SevenNet-l3i5 (machine-learned potential) predicts that the (10-10) KPbBi surface (#186) (12.1 Å thick) has a surface energy of 0.25 J m-2.
r²SCAN gives KRbZrCl4Br2 (#82) (remark: doubtful) a direction-averaged hole mass mh (harmonic mean) of 2.250 m₀.